| Formula | Case | Functional | Remark | Change in the cell's outward dipole (at the transition state, from the surface before the step) [e Å] | Hirshfeld charge of the reacting O atom (at the transition state) [e] | Hirshfeld charge of the reacting H atom (at the transition state) [e] | Change in the cell's outward dipole (with the products adsorbed, from the surface before the step) [e Å] |
|---|---|---|---|---|---|---|---|
| hydrogen-passivated Si0.5Ge0.5(100)-2×1 surface with a single H bonded to every dimer atom | etch step (*Ge)2(*SiH)Ge(OH) + H2O(g) → (*Ge)(*SiH)Ge(OH)2 + *GeH (H2O breaking the Ge-Ge back bond), lateral cell size: 1.22 nm² | r²SCAN+rVV10 | one random arrangement of the alloy | 0.25 | -0.20 | 0.03 | 0.13 |